DFT results

With r2SCAN+rVV10, we obtain for the band of the scissor of CH2 bonded to C and N (mixed with the antisymmetric deformation of CH3 bonded to C; one mode per cell) at the reacting site before the step O-Hf(NEtMe)(OH)2* + H2O → O-Hf(OH)3* + HNEtMe (earlier: Hf(NEtMe)4 binds at O-H and loses NEtMe as HNEtMe, then H2O replaces the grafted group's NEtMe with OH, releasing HNEtMe (twice)) on (101) surface of α-cristobalite SiO2 with 4.9 Q³ silanols/nm² (1.6 nm² cell) (remark: not checked against measurements) an I_IR per cell (E ⊥ surface) of 0.7 km/mol.